Computed values

* unmodified aluminum (111), ordered monolayer of the alkyne C8H6 (R-C≡CH → RCC* + ½ H2, R = phenyl), molecular coverage 4.84 nm⁻², 2 per periodic cell: r2SCAN+rVV10 on rev-vdW-DF2 geometries (remark: not checked against measurements) Φ_bare 4.16 eV
* bare Au(111), ordered monolayer of the phosphonic acid C12H24F3O3P (R-PO(OH)2 → RPO3H* + ½ H2, R = 12,12,12-trifluorododecyl), 3.92 molecules per nm², 2 per cell: optB88-vdW on rev-vdW-DF2 geometries (remark: not checked against measurements; noisy by about 0.05 eV; without the herringbone reconstruction) Φ_bare 5.51 eV
* bare Cu(100), ordered monolayer of the thiol C11H22S (R-SH → RS* + ½ H2, R = undec-10-enyl), 3.94 molecules per nm², 1 per cell: optB88-vdW on rev-vdW-DF2 geometries (remark: not checked against measurements; noisy by about 0.05 eV) Φ_bare 4.84 eV